| Formula | Space group | Case | Method | Volume [Å³/atom] |
|---|---|---|---|---|
| ordered CdSe0.5Te0.5 | I-42d, tetragonal | at 2 GPa | SevenNet-0+D3(BJ) (machine-learned potential) | 30.3 |
| Ni3ZnC | Pm-3m, cubic | - | r2SCAN-L | 10.6 |
| PtPdNi2Si2 | P4mm, tetragonal | - | MACE-MPA-0 (machine-learned potential) | 12.8 |
| ScIn3BN5 | R3m | - | r²SCAN | 13.6 |
| KTlI2 | R3m, rhombohedral | +3% uniaxial strain along [11-20] | WC | 42.7 |
| Ti3Cd2 | R-3m, rhombohedral | - | PET-OMat-S (machine-learned potential) | 18.9 |
| KGeH3 | R3m | - | HSE06 | 18.0 |
| YScInN3 | P3m1 | - | PBEsol | 12.6 |